Calculations on a neutral tellurium-site vacancy (VTe) (site 7 of 9) in triclinic BiIn2Sb3Te9 in No. 1 (30-site supercell) with rVV10 yield an average outward movement of the atoms coordinating the defect site of 0.208 Å and a largest displacement magnitude among host-lattice atoms of 0.251 Å.